Calculated properties

1. Si(100)-(2×1), with one Cl on each dimer atom, etch step (*Si)2(*SiCl)GeCl + Cl2(g) → (*Si)2GeCl2 + *SiCl2 (Cl2 breaking the Ge-Si dimer bond; Ge in place of the reacting Si atom), 1.18 nm² cell: r2SCAN+rVV10 (remark: this method missed its lab check on barriers; a lower path may exist; its electronic state is in doubt) reaction barrier with respect to the adsorbed reactant 1.30 eV, E$_{TS}$ relative to the separated reactants 1.13 eV, reverse barrier 2.48 eV, overall barrier (largest rise from any state to a later one) 1.30 eV
2. OH-terminated SiO$_2$(101) (α-cristobalite, single silanols, 4.9 OH nm⁻²), etch step (*O)3Si(OCH3) + HF(g) → (*O)3SiF + CH3OH(g) (HF replacing OCH3), simulation cell of 1.63 nm²: rev-vdW-DF2//r2SCAN+rVV10 (remark: r2SCAN+rVV10 missed its lab check on barriers) reaction barrier measured from the adsorbed initial state 1.13 eV, E$_{TS}$ (relative to separated reactants) 0.44 eV, reverse barrier height measured from the adsorbed product state 1.27 eV